DFT results

Task: estimate the r²SCAN+rVV10 result for a shorted PbZr0.5Ti0.5O3-based FeCAP (P4mm phase, (001) orientation) with Cr(001) electrodes (16 cation planes thick, ending in (Zr,Ti)O2 below and PbO above, ordered alloy, bcc Cr strained to fit the film, abrupt single-domain model, polarized toward the top interface, at the interface that the polarization points away from) (remark: not checked against measurements).
Answer: areal density of O(film)–Cr(electrode) contacts 12.6 per nm², d_min(O_film–Cr_electrode) 1.88 Å, average contact length d_avg from oxygen in the film to chromium in the electrode 1.88 Å, areal density of Ti(film)–Cr(electrode) contacts 12.6 per nm², d_min(Ti_film–Cr_electrode) 2.97 Å and average contact length d_avg from titanium in the film to chromium in the electrode 3.01 Å